Simulation summary

the reaction Rh(cyclo[CH2CH2CHCHCH2CHCHCH])(EtCp)* → Rh(EtCp)* + cyclo[CH2CH2CHCHCH2CHCHCH]* on Rh(211) was studied in harmonic transition-state theory on rev-vdW-DF2 (remark: this method missed its lab check on barriers; close to its periodic image, so may depend on the cell's size; the barrier may be far too high, as the path may not begin at the reactant's lowest pose), where its log10(kf/s⁻¹) at 200 °C equals 4.5, its log10(kf/s⁻¹) at 300 °C equals 6.0, its log10(kf/s⁻¹) at 400 °C equals 7.1 and its log₁₀(k_−1/s⁻¹), reverse step, per site with θ = 1 for each reacting adsorbate, T = 300 °C equals -2.5.
Within harmonic transition-state theory on RPBE//rev-vdW-DF2, the reaction AlH2(acac)* → AlH(acac)* + H* on Ir(111) (acac: acetylacetonate) (remark: a bond is so stretched that an adsorbate may be little more than its pieces) is found to have a log10(kf/s⁻¹) at 200 °C of 12.5, a log10(kf/s⁻¹) at 300 °C of 12.6 and a log10(kf/s⁻¹) at 400 °C of 12.7.
the reaction HCOOH* + O* → HCOO* + OH* on Ru(0001) precovered with 11.8 O per nm² (1.02 nm² cell) was studied in harmonic transition-state theory on optB88-vdW//rev-vdW-DF2 (remark: the same calculation in rev-vdW-DF2 missed its lab check on clean surfaces' barriers), where its log10 of the forward reaction rate per site in s⁻¹ at unit coverages and 200 °C equals 6.5, its log10 of the forward reaction rate per site in s⁻¹ at unit coverages and 300 °C equals 7.4, its log10 of the forward reaction rate per site in s⁻¹ at unit coverages and 400 °C equals 8.1 and its log₁₀(k_−1/s⁻¹), reverse step, per site with θ = 1 for each reacting adsorbate, T = 300 °C equals 7.3.
Within harmonic transition-state theory on rev-vdW-DF2, the reaction MoH2Cp2* → MoHCp2* + H* on Si-terminated tetragonal MoSi2(112) (remark: this method missed its lab check on barriers) is found to have a log10(kf/s⁻¹) at 200 °C of 9.5, a log10(kf/s⁻¹) at 300 °C of 10.1, a log10(kf/s⁻¹) at 400 °C of 10.6, a log₁₀(k_−1/s⁻¹), reverse step, per site with θ = 1 for each reacting adsorbate, T = 300 °C of 2.0 and a log₁₀ of the surface reaction probability per collision from the gas phase at 300 °C of 0.0.
the reaction Pt(MeCp)(CH3)3* + O* → Pt(MeCp)(CH2)(CH3)2* + OH* on Pt(111) was studied in harmonic transition-state theory on optB88-vdW//rev-vdW-DF2 (remark: the same calculation in rev-vdW-DF2 missed its lab check on barriers), where its log10 of the forward reaction rate per site in s⁻¹ at unit coverages and 200 °C equals -0.3, its log10 of the forward reaction rate per site in s⁻¹ at unit coverages and 300 °C equals 2.0, its log10 of the forward reaction rate per site in s⁻¹ at unit coverages and 400 °C equals 3.6 and its log₁₀(k_−1/s⁻¹), reverse step, per site with θ = 1 for each reacting adsorbate, T = 300 °C equals -8.6.
Within harmonic transition-state theory on RPBE//rev-vdW-DF2, the reaction ring-C6* → chain-C6* on Si-terminated IrSi(011) (axes b < a < c) (chain-C6: a chain of bare carbon atoms, ring-C6: a ring of bare carbon atoms) is found to have a log10(kf/s⁻¹) at 200 °C of 5.1, a log10(kf/s⁻¹) at 300 °C of 6.7, a log10(kf/s⁻¹) at 400 °C of 7.7 and a log10 of the reverse rate constant in s⁻¹ at 300 °C of -0.2.
Within harmonic transition-state theory on rev-vdW-DF2, the reaction Co(PF3)4* → Co(PF3)3* + PF3* on Si-terminated CoSi2(111) (remark: this method missed its lab check on barriers; the surface itself rearranges; the saddle is mainly another motion than the bond's breaking) is found to have a log10(kf/s⁻¹) at 200 °C of 7.3, a log10(kf/s⁻¹) at 300 °C of 8.2 and a log10(kf/s⁻¹) at 400 °C of 8.8.
the surface reaction OCHNCHO(ads) + O(ads) → OCHNCO(ads) + OH(ads) on Cu(111) was studied in harmonic transition-state theory on r2SCAN+rVV10//rev-vdW-DF2 (remark: the same calculation in rev-vdW-DF2 missed its lab check on barriers), where its log10 of the forward reaction rate per site in s⁻¹ at unit coverages and 200 °C equals -2.5, its log10 of the forward reaction rate per site in s⁻¹ at unit coverages and 300 °C equals 0.3, its log10 of the forward reaction rate per site in s⁻¹ at unit coverages and 400 °C equals 2.2 and its log₁₀(k_−1/s⁻¹), reverse step, per site with θ = 1 for each reacting adsorbate, T = 300 °C equals 2.2.
Within harmonic transition-state theory on rev-vdW-DF2, SiH(CH3)3(ads) → SiH(CH3)2(ads) + CH3(ads) on Mo(110) (remark: this method missed its lab check on barriers; it probably has a faster way to split) is found to have a log10(kf/s⁻¹) at 200 °C of 4.6, a log10(kf/s⁻¹) at 300 °C of 5.7, a log10(kf/s⁻¹) at 400 °C of 6.5, a log₁₀(k_−1/s⁻¹), reverse step, per site with θ = 1 for each reacting adsorbate, T = 300 °C of -8.3 and a log₁₀ of the surface reaction probability per collision from the gas phase at 300 °C of -6.4.
the reaction SiH2Cl2* → SiHCl2* + H* on Si-terminated MnP-type RhSi(011) (axes b < a < c) was studied in harmonic transition-state theory on optB88-vdW//rev-vdW-DF2 (remark: the same calculation in rev-vdW-DF2 missed its lab check on barriers), where its log10(kf/s⁻¹) at 200 °C equals 11.2, its log10(kf/s⁻¹) at 300 °C equals 11.3, its log10(kf/s⁻¹) at 400 °C equals 11.4, its log₁₀(k_−1/s⁻¹), reverse step, per site with θ = 1 for each reacting adsorbate, T = 300 °C equals 2.3 and its log₁₀ of the surface reaction probability per collision from the gas phase at 300 °C equals -0.3.
Within harmonic transition-state theory on optB88-vdW//rev-vdW-DF2, decomposition of adsorbed Al(CH3)3I to adsorbed Al(CH3)2I and adsorbed CH3 on Al/Sc-terminated Al3Sc(111) (remark: the same calculation in rev-vdW-DF2 missed its lab check on barriers; an adsorbate has partly split; no saddle, as the path falls straight to the products) is found to have a log10(kf/s⁻¹) at 200 °C of 7.0, a log10(kf/s⁻¹) at 300 °C of 7.9 and a log10(kf/s⁻¹) at 400 °C of 8.5.
Within harmonic transition-state theory on r2SCAN+rVV10//rev-vdW-DF2, the PF(a) → F(a) + P(a) dissociation step on the Ni/Si-terminated NiSi(111) facet (remark: the same calculation in rev-vdW-DF2 missed its lab check on barriers) is found to have a log10(kf/s⁻¹) at 200 °C of 7.4, a log10(kf/s⁻¹) at 300 °C of 8.3, a log10(kf/s⁻¹) at 400 °C of 8.9 and a log₁₀(k_−1/s⁻¹), reverse step, per site with θ = 1 for each reacting adsorbate, T = 300 °C of -8.3.